Relaxed structures from a DFT study of Se on N's site at the threading edge (a-type) dislocation in GaN (P63mc)

They can include metastable forms and reference structures, such as a clean host or a free molecule. Learned potentials proposed many of the starting structures, and made any amorphous part.

The defect in the perfect supercell (Ga336N335Se), relaxed in r2SCAN:
672
Lattice="17.5099 -19.2996 0 20.6935 19.2996 0 0 0 10.3674" pbc="T T T"
Ga 17.509 -11.928 0.001
Ga 3.199 1.83 0.001
Ga 35.003 1.829 0
Ga 17.509 -17.81 0.117
Ga 15.613 -14.529 0.119
Ga 19.406 -14.527 0.118
N 22.309 -14.699 1.949
N 14.31 -11.93 1.949
N 17.51 -11.939 1.95
N 20.71 -11.929 1.949
N 9.544 -9.187 1.948
N 12.724 -9.179 1.95
N 22.296 -9.179 1.95
N 25.476 -9.185 1.948
N 7.956 -6.433 1.948
N 11.138 -6.428 1.948
N 14.324 -6.428 1.948
N 17.51 -6.428 1.949
N 20.696 -6.428 1.948
N 23.883 -6.427 1.948
N 27.064 -6.431 1.948
N 30.245 -6.435 1.948
N 6.368 -3.679 1.948
N 9.55 -3.675 1.948
N 12.734 -3.674 1.948
N 15.918 -3.673 1.948
N 19.102 -3.673 1.948
N 22.287 -3.673 1.948
N 25.471 -3.673 1.948
N 28.652 -3.676 1.948
N 31.834 -3.681 1.948
N 1.598 -0.942 1.949
N 7.962 -0.92 1.949
N 11.145 -0.918 1.948
N 14.328 -0.918 1.948
N 17.511 -0.918 1.947
N 20.693 -0.918 1.947
N 23.876 -0.918 1.947
N 27.059 -0.919 1.948
N 30.241 -0.921 1.949
N 36.604 -0.942 1.949
N 3.191 1.834 1.95
N 9.556 1.838 1.948
N 12.738 1.838 1.948
N 15.92 1.838 1.947
N 19.102 1.838 1.947
N 22.284 1.837 1.947
N 25.466 1.838 1.947
N 28.647 1.838 1.948
N 35.013 1.834 1.949
N 7.974 4.598 1.95
N 11.151 4.596 1.948
N 14.331 4.594 1.947
N 17.511 4.594 1.947
N 20.692 4.593 1.947
N 23.873 4.594 1.947
N 27.052 4.595 1.948
N 30.23 4.597 1.95
N 33.405 4.6 1.949
N 15.92 7.35 1.947
N 19.101 7.349 1.947
N 22.283 7.349 1.947
N 9.559 7.355 1.948
N 12.739 7.352 1.947
N 25.464 7.35 1.948
N 28.645 7.353 1.948
N 11.147 10.11 1.948
N 14.328 10.106 1.947
N 17.51 10.104 1.947
N 20.692 10.103 1.947
N 23.875 10.104 1.948
N 27.057 10.107 1.948
N 15.916 12.858 1.948
N 19.1 12.857 1.948
N 22.285 12.857 1.948
N 25.469 12.859 1.948
N 17.505 15.609 1.949
N 23.88 15.609 1.95
N 17.509 -17.511 2.012
N 15.874 -14.678 2.014
N 19.145 -14.678 2.013
N 11.131 -11.942 1.95
N 23.889 -11.94 1.95
N 15.915 -9.183 1.951
N 19.105 -9.183 1.951
N 4.778 -0.925 1.951
N 33.424 -0.925 1.951
N 6.374 1.838 1.951
N 31.829 1.837 1.951
N 20.693 15.61 1.95
Ga 14.277 -15.639 2.61
Ga 17.51 -15.624 2.563
Ga 20.742 -15.638 2.609
Ga 12.718 -12.857 2.591
Ga 22.302 -12.856 2.591
Ga 15.907 -12.815 2.61
Ga 19.113 -12.816 2.61
Ga 11.134 -10.102 2.589
Ga 14.315 -10.087 2.593
Ga 17.51 -10.09 2.59
Ga 20.705 -10.087 2.593
Ga 23.887 -10.1 2.589
Ga 27.067 -10.106 2.587
Ga 28.654 -7.352 2.587
Ga 9.548 -7.349 2.587
Ga 12.729 -7.34 2.589
Ga 15.917 -7.341 2.588
Ga 19.104 -7.34 2.588
Ga 22.291 -7.339 2.588
Ga 25.473 -7.347 2.587
Ga 4.781 -4.606 2.589
Ga 7.961 -4.597 2.587
Ga 11.142 -4.59 2.587
Ga 14.326 -4.589 2.587
Ga 17.511 -4.588 2.587
Ga 20.695 -4.588 2.587
Ga 23.879 -4.589 2.587
Ga 27.06 -4.594 2.587
Ga 30.241 -4.599 2.587
Ga 3.196 -1.859 2.593
Ga 35.007 -1.859 2.592
Ga 6.375 -1.844 2.588
Ga 9.555 -1.838 2.588
Ga 12.737 -1.836 2.587
Ga 15.919 -1.835 2.587
Ga 19.102 -1.835 2.587
Ga 22.285 -1.835 2.586
Ga 25.467 -1.836 2.587
Ga 28.648 -1.84 2.587
Ga 31.828 -1.845 2.588
Ga 1.628 0.885 2.609
Ga 4.792 0.91 2.59
Ga 7.969 0.917 2.588
Ga 11.149 0.919 2.587
Ga 14.33 0.919 2.587
Ga 17.511 0.92 2.586
Ga 20.692 0.919 2.586
Ga 23.874 0.919 2.586
Ga 27.054 0.918 2.587
Ga 30.234 0.915 2.588
Ga 33.412 0.909 2.59
Ga 36.575 0.885 2.609
Ga 6.392 3.676 2.593
Ga 9.565 3.675 2.588
Ga 12.742 3.675 2.587
Ga 15.921 3.675 2.586
Ga 19.101 3.675 2.586
Ga 22.282 3.675 2.586
Ga 25.461 3.675 2.587
Ga 28.638 3.675 2.588
Ga 31.812 3.675 2.592
Ga 7.972 6.437 2.589
Ga 11.15 6.434 2.587
Ga 14.33 6.431 2.587
Ga 17.511 6.43 2.586
Ga 20.692 6.43 2.586
Ga 23.873 6.431 2.587
Ga 27.053 6.432 2.587
Ga 30.232 6.436 2.589
Ga 12.737 9.188 2.587
Ga 15.918 9.186 2.587
Ga 19.101 9.185 2.587
Ga 22.283 9.185 2.587
Ga 25.465 9.187 2.587
Ga 28.647 9.191 2.587
Ga 14.324 11.941 2.587
Ga 17.508 11.939 2.587
Ga 20.692 11.938 2.587
Ga 23.877 11.94 2.587
Ga 27.061 11.943 2.587
Ga 15.911 14.692 2.588
Ga 19.099 14.691 2.588
Ga 22.287 14.691 2.589
Ga 20.693 17.443 2.59
N 14.294 -15.635 4.545
N 17.509 -15.623 4.535
N 20.725 -15.634 4.545
N 12.728 -12.863 4.543
N 22.292 -12.862 4.543
N 15.912 -12.833 4.545
N 19.108 -12.832 4.545
N 11.138 -10.105 4.541
N 14.32 -10.096 4.544
N 17.51 -10.099 4.545
N 20.7 -10.095 4.544
N 23.882 -10.104 4.541
N 27.064 -10.108 4.54
N 9.549 -7.35 4.54
N 28.653 -7.352 4.54
N 12.732 -7.344 4.541
N 15.918 -7.345 4.541
N 19.103 -7.345 4.541
N 22.289 -7.343 4.54
N 25.471 -7.349 4.54
N 4.78 -4.602 4.541
N 7.961 -4.596 4.54
N 11.143 -4.591 4.54
N 14.327 -4.591 4.54
N 17.51 -4.591 4.54
N 20.694 -4.59 4.54
N 23.878 -4.59 4.54
N 27.06 -4.594 4.54
N 30.242 -4.598 4.54
N 3.191 -1.85 4.544
N 35.011 -1.851 4.544
N 6.372 -1.841 4.541
N 9.554 -1.837 4.54
N 12.736 -1.836 4.54
N 15.919 -1.836 4.539
N 19.102 -1.836 4.539
N 22.285 -1.836 4.539
N 25.468 -1.837 4.539
N 28.649 -1.839 4.54
N 31.831 -1.842 4.541
N 1.617 0.897 4.545
N 4.783 0.915 4.544
N 7.965 0.918 4.541
N 11.147 0.919 4.54
N 14.329 0.919 4.539
N 17.511 0.919 4.539
N 20.693 0.919 4.539
N 23.875 0.919 4.539
N 27.056 0.918 4.54
N 30.238 0.917 4.541
N 33.42 0.914 4.544
N 36.585 0.897 4.545
N 6.382 3.676 4.544
N 9.56 3.675 4.54
N 12.74 3.675 4.539
N 15.92 3.675 4.539
N 19.101 3.675 4.539
N 22.283 3.675 4.539
N 25.463 3.675 4.539
N 28.643 3.675 4.54
N 31.822 3.675 4.544
N 7.966 6.435 4.541
N 11.147 6.433 4.54
N 14.328 6.431 4.539
N 17.51 6.431 4.539
N 20.692 6.431 4.539
N 23.874 6.431 4.539
N 27.056 6.432 4.54
N 30.238 6.434 4.541
N 12.735 9.189 4.539
N 15.918 9.187 4.539
N 19.101 9.186 4.539
N 22.284 9.187 4.539
N 25.467 9.188 4.54
N 28.65 9.19 4.54
N 14.324 11.943 4.54
N 17.508 11.942 4.54
N 20.693 11.942 4.54
N 23.877 11.943 4.54
N 27.061 11.944 4.54
N 15.913 14.696 4.54
N 19.1 14.697 4.541
N 22.286 14.697 4.541
N 20.693 17.453 4.543
Ga 17.509 -17.511 5.108
Ga 15.875 -14.679 5.108
Ga 19.144 -14.679 5.109
Ga 22.312 -14.697 5.186
Ga 11.13 -11.941 5.18
Ga 14.308 -11.928 5.186
Ga 17.51 -11.928 5.193
Ga 20.712 -11.927 5.186
Ga 23.89 -11.94 5.18
Ga 9.544 -9.187 5.179
Ga 12.724 -9.178 5.18
Ga 15.915 -9.178 5.181
Ga 19.105 -9.178 5.181
Ga 22.296 -9.177 5.18
Ga 25.476 -9.185 5.179
Ga 7.957 -6.434 5.179
Ga 11.138 -6.427 5.179
Ga 14.324 -6.426 5.179
Ga 17.51 -6.425 5.179
Ga 20.696 -6.425 5.179
Ga 23.882 -6.426 5.179
Ga 27.063 -6.431 5.178
Ga 30.244 -6.436 5.179
Ga 6.37 -3.681 5.18
Ga 9.551 -3.675 5.179
Ga 12.735 -3.673 5.179
Ga 15.918 -3.672 5.179
Ga 19.103 -3.671 5.179
Ga 22.286 -3.672 5.178
Ga 25.47 -3.673 5.178
Ga 28.651 -3.677 5.179
Ga 31.832 -3.682 5.179
Ga 1.599 -0.945 5.186
Ga 4.783 -0.927 5.181
Ga 7.964 -0.921 5.18
Ga 11.146 -0.918 5.179
Ga 14.328 -0.917 5.178
Ga 17.511 -0.917 5.178
Ga 20.693 -0.917 5.178
Ga 23.876 -0.918 5.178
Ga 27.058 -0.919 5.179
Ga 30.238 -0.922 5.179
Ga 33.419 -0.928 5.181
Ga 36.603 -0.946 5.186
Ga 3.199 1.83 5.192
Ga 6.378 1.836 5.181
Ga 9.559 1.838 5.179
Ga 12.739 1.838 5.178
Ga 15.92 1.838 5.178
Ga 19.102 1.838 5.178
Ga 22.283 1.838 5.178
Ga 25.464 1.837 5.178
Ga 28.645 1.837 5.179
Ga 31.825 1.835 5.181
Ga 35.004 1.829 5.193
Ga 7.976 4.598 5.18
Ga 11.152 4.596 5.179
Ga 14.331 4.594 5.178
Ga 17.511 4.593 5.178
Ga 20.692 4.593 5.178
Ga 23.872 4.594 5.178
Ga 27.051 4.595 5.179
Ga 30.228 4.597 5.18
Ga 33.401 4.601 5.186
Ga 15.92 7.349 5.178
Ga 19.101 7.348 5.178
Ga 22.282 7.349 5.178
Ga 9.56 7.355 5.179
Ga 12.739 7.352 5.178
Ga 25.464 7.35 5.178
Ga 28.644 7.353 5.179
Ga 11.147 10.11 5.178
Ga 14.327 10.105 5.178
Ga 17.509 10.103 5.178
Ga 20.692 10.103 5.178
Ga 23.875 10.104 5.178
Ga 27.057 10.107 5.179
Ga 15.915 12.857 5.179
Ga 19.1 12.856 5.179
Ga 22.285 12.857 5.179
Ga 25.469 12.859 5.179
Ga 17.504 15.607 5.18
Ga 20.693 15.608 5.18
Ga 23.881 15.608 5.18
N 17.509 -17.512 7.061
N 15.874 -14.679 7.059
N 19.144 -14.679 7.061
N 22.303 -14.698 7.137
N 11.131 -11.942 7.133
N 14.313 -11.936 7.137
N 17.51 -11.947 7.149
N 20.707 -11.935 7.137
N 23.888 -11.941 7.133
N 9.544 -9.187 7.132
N 12.726 -9.181 7.132
N 15.917 -9.185 7.134
N 19.103 -9.185 7.135
N 22.295 -9.18 7.132
N 25.476 -9.185 7.132
N 7.956 -6.433 7.132
N 11.138 -6.428 7.131
N 14.325 -6.429 7.132
N 17.51 -6.429 7.132
N 20.696 -6.429 7.132
N 23.882 -6.427 7.131
N 27.064 -6.431 7.131
N 30.245 -6.435 7.131
N 6.367 -3.678 7.132
N 9.55 -3.675 7.132
N 12.734 -3.674 7.132
N 15.918 -3.674 7.131
N 19.102 -3.673 7.131
N 22.286 -3.673 7.131
N 25.471 -3.674 7.131
N 28.653 -3.676 7.131
N 31.835 -3.68 7.132
N 1.594 -0.936 7.137
N 4.778 -0.921 7.134
N 7.961 -0.919 7.132
N 11.144 -0.918 7.132
N 14.327 -0.918 7.131
N 17.511 -0.918 7.131
N 20.693 -0.918 7.131
N 23.876 -0.918 7.131
N 27.059 -0.919 7.131
N 30.242 -0.921 7.132
N 33.425 -0.922 7.134
N 36.607 -0.937 7.137
N 3.183 1.839 7.148
N 6.371 1.837 7.134
N 9.555 1.838 7.132
N 12.737 1.838 7.131
N 15.92 1.838 7.131
N 19.102 1.838 7.131
N 22.284 1.838 7.131
N 25.466 1.838 7.131
N 28.648 1.837 7.132
N 31.832 1.836 7.134
N 35.02 1.838 7.149
N 7.972 4.598 7.132
N 11.151 4.596 7.131
N 14.33 4.594 7.131
N 17.511 4.594 7.13
N 20.692 4.593 7.13
N 23.873 4.594 7.131
N 27.053 4.595 7.131
N 30.231 4.597 7.131
N 33.41 4.601 7.137
N 15.92 7.35 7.131
N 19.101 7.349 7.131
N 22.283 7.349 7.131
N 9.559 7.355 7.132
N 12.739 7.352 7.131
N 25.464 7.35 7.131
N 28.645 7.353 7.132
N 11.147 10.11 7.131
N 14.328 10.106 7.131
N 17.51 10.104 7.131
N 20.692 10.103 7.131
N 23.875 10.104 7.131
N 27.057 10.107 7.131
N 15.917 12.859 7.131
N 19.1 12.857 7.132
N 22.285 12.858 7.132
N 25.468 12.86 7.131
N 17.506 15.611 7.131
N 20.693 15.611 7.133
N 23.879 15.611 7.132
Ga 17.509 -15.624 7.365
Ga 14.307 -15.617 7.761
Ga 20.712 -15.616 7.762
Ga 12.718 -12.857 7.773
Ga 15.903 -12.853 7.762
Ga 19.117 -12.853 7.761
Ga 22.302 -12.856 7.772
Ga 11.134 -10.102 7.771
Ga 14.317 -10.09 7.768
Ga 17.51 -10.096 7.776
Ga 20.703 -10.089 7.769
Ga 23.886 -10.1 7.771
Ga 27.067 -10.106 7.77
Ga 28.654 -7.352 7.77
Ga 9.548 -7.349 7.771
Ga 12.73 -7.341 7.77
Ga 15.918 -7.342 7.771
Ga 19.103 -7.342 7.771
Ga 22.291 -7.34 7.77
Ga 25.473 -7.347 7.77
Ga 4.78 -4.605 7.77
Ga 7.961 -4.596 7.771
Ga 11.142 -4.59 7.77
Ga 14.326 -4.589 7.771
Ga 17.511 -4.589 7.771
Ga 20.695 -4.589 7.771
Ga 23.879 -4.589 7.77
Ga 27.06 -4.594 7.77
Ga 30.241 -4.598 7.771
Ga 3.195 -1.855 7.768
Ga 35.008 -1.856 7.768
Ga 6.374 -1.842 7.771
Ga 9.555 -1.838 7.771
Ga 12.737 -1.836 7.77
Ga 15.919 -1.835 7.77
Ga 19.102 -1.835 7.77
Ga 22.285 -1.835 7.77
Ga 25.467 -1.836 7.77
Ga 28.648 -1.84 7.771
Ga 31.829 -1.844 7.771
Ga 1.596 0.9 7.762
Ga 4.786 0.914 7.776
Ga 7.968 0.917 7.771
Ga 11.148 0.919 7.771
Ga 14.329 0.919 7.77
Ga 17.511 0.92 7.77
Ga 20.692 0.919 7.77
Ga 23.874 0.919 7.77
Ga 27.055 0.918 7.77
Ga 30.235 0.915 7.771
Ga 33.417 0.912 7.776
Ga 36.607 0.899 7.761
Ga 6.388 3.675 7.768
Ga 9.564 3.676 7.77
Ga 12.741 3.675 7.77
Ga 15.921 3.675 7.77
Ga 19.101 3.675 7.77
Ga 22.282 3.675 7.77
Ga 25.462 3.675 7.77
Ga 28.639 3.675 7.77
Ga 31.814 3.674 7.768
Ga 7.971 6.437 7.771
Ga 11.15 6.433 7.77
Ga 14.33 6.431 7.77
Ga 17.511 6.43 7.77
Ga 20.692 6.43 7.77
Ga 23.873 6.431 7.77
Ga 27.053 6.432 7.77
Ga 30.232 6.435 7.771
Ga 12.737 9.188 7.77
Ga 15.918 9.186 7.77
Ga 19.101 9.185 7.77
Ga 22.283 9.185 7.77
Ga 25.466 9.187 7.77
Ga 28.647 9.191 7.77
Ga 14.324 11.942 7.77
Ga 17.508 11.939 7.77
Ga 20.692 11.939 7.77
Ga 23.877 11.94 7.77
Ga 27.06 11.944 7.77
Ga 15.912 14.693 7.77
Ga 19.098 14.691 7.771
Ga 22.287 14.692 7.771
Ga 20.693 17.442 7.772
N 14.242 -15.619 9.726
Se 17.51 -15.621 9.701
N 20.778 -15.617 9.726
N 12.714 -12.855 9.728
N 22.306 -12.854 9.728
N 15.872 -12.797 9.726
N 19.148 -12.795 9.726
N 11.134 -10.1 9.724
N 14.31 -10.066 9.721
N 17.51 -10.097 9.729
N 20.71 -10.066 9.721
N 23.886 -10.099 9.724
N 27.066 -10.107 9.723
N 28.653 -7.352 9.723
N 9.549 -7.348 9.723
N 12.728 -7.335 9.723
N 15.918 -7.341 9.725
N 19.102 -7.341 9.725
N 22.293 -7.334 9.723
N 25.472 -7.347 9.723
N 4.786 -4.61 9.723
N 7.962 -4.596 9.723
N 11.142 -4.589 9.723
N 14.327 -4.589 9.723
N 17.511 -4.588 9.723
N 20.694 -4.588 9.723
N 23.879 -4.587 9.723
N 27.06 -4.594 9.723
N 30.24 -4.598 9.723
N 3.212 -1.874 9.721
N 34.991 -1.874 9.721
N 6.376 -1.842 9.725
N 9.555 -1.838 9.723
N 12.737 -1.836 9.723
N 15.919 -1.835 9.723
N 19.102 -1.835 9.723
N 22.285 -1.835 9.723
N 25.467 -1.836 9.723
N 28.647 -1.84 9.723
N 31.827 -1.844 9.724
N 1.629 0.844 9.726
N 36.574 0.845 9.726
N 4.785 0.914 9.729
N 7.968 0.916 9.724
N 11.149 0.918 9.723
N 14.329 0.919 9.723
N 17.511 0.92 9.723
N 20.692 0.919 9.723
N 23.874 0.919 9.723
N 27.055 0.918 9.723
N 30.235 0.914 9.724
N 33.418 0.913 9.729
N 6.413 3.67 9.721
N 9.57 3.674 9.723
N 12.743 3.675 9.723
N 15.921 3.675 9.722
N 19.101 3.675 9.722
N 22.282 3.675 9.722
N 25.46 3.674 9.723
N 28.633 3.673 9.723
N 31.79 3.668 9.72
N 7.972 6.436 9.724
N 11.15 6.433 9.723
N 14.329 6.431 9.723
N 17.51 6.43 9.723
N 20.692 6.43 9.723
N 23.873 6.431 9.723
N 27.053 6.432 9.723
N 30.231 6.434 9.724
N 12.736 9.188 9.723
N 15.918 9.186 9.723
N 19.101 9.185 9.723
N 22.284 9.186 9.723
N 25.466 9.187 9.723
N 28.648 9.19 9.723
N 14.322 11.94 9.723
N 17.507 11.939 9.723
N 20.692 11.939 9.723
N 23.878 11.94 9.723
N 27.063 11.942 9.723
N 15.907 14.688 9.723
N 19.097 14.691 9.724
N 22.289 14.691 9.724
N 20.693 17.438 9.728
Ga 22.373 -14.694 10.364
Ga 11.118 -11.934 10.365
Ga 14.275 -11.877 10.364
Ga 20.746 -11.876 10.364
Ga 23.902 -11.933 10.365
Ga 9.54 -9.184 10.363
Ga 12.715 -9.163 10.364
Ga 15.915 -9.172 10.365
Ga 19.105 -9.172 10.365
Ga 22.306 -9.162 10.364
Ga 25.48 -9.182 10.363
Ga 7.957 -6.433 10.363
Ga 11.136 -6.422 10.363
Ga 14.324 -6.423 10.363
Ga 17.51 -6.422 10.363
Ga 20.697 -6.422 10.363
Ga 23.885 -6.421 10.363
Ga 27.064 -6.43 10.362
Ga 30.244 -6.436 10.362
Ga 6.372 -3.682 10.363
Ga 9.552 -3.674 10.363
Ga 12.735 -3.672 10.362
Ga 15.919 -3.67 10.362
Ga 19.103 -3.67 10.362
Ga 22.287 -3.671 10.362
Ga 25.47 -3.672 10.362
Ga 28.65 -3.677 10.362
Ga 31.83 -3.684 10.363
Ga 1.626 -0.998 10.364
Ga 36.576 -0.999 10.364
Ga 4.788 -0.93 10.365
Ga 7.967 -0.922 10.363
Ga 11.147 -0.919 10.362
Ga 14.329 -0.917 10.362
Ga 17.511 -0.917 10.362
Ga 20.693 -0.917 10.362
Ga 23.875 -0.918 10.362
Ga 27.057 -0.919 10.362
Ga 30.235 -0.924 10.363
Ga 33.414 -0.931 10.365
Ga 6.384 1.833 10.365
Ga 9.561 1.837 10.363
Ga 12.74 1.838 10.362
Ga 15.921 1.838 10.362
Ga 19.102 1.838 10.362
Ga 22.283 1.838 10.362
Ga 25.463 1.837 10.362
Ga 28.642 1.836 10.363
Ga 31.819 1.831 10.365
Ga 7.994 4.599 10.364
Ga 11.158 4.596 10.363
Ga 14.333 4.594 10.362
Ga 17.512 4.593 10.362
Ga 20.691 4.593 10.362
Ga 23.87 4.594 10.362
Ga 27.045 4.595 10.363
Ga 30.209 4.598 10.364
Ga 33.34 4.604 10.364
Ga 15.92 7.349 10.362
Ga 19.101 7.348 10.362
Ga 22.282 7.348 10.362
Ga 9.564 7.357 10.363
Ga 12.741 7.351 10.362
Ga 25.462 7.35 10.362
Ga 28.639 7.355 10.363
Ga 11.148 10.111 10.362
Ga 14.327 10.104 10.362
Ga 17.509 10.102 10.362
Ga 20.692 10.101 10.362
Ga 23.875 10.102 10.362
Ga 27.056 10.106 10.363
Ga 15.913 12.852 10.363
Ga 19.099 12.851 10.363
Ga 22.285 12.852 10.363
Ga 25.471 12.854 10.363
Ga 17.496 15.591 10.364
Ga 20.693 15.594 10.365
Ga 23.889 15.592 10.364
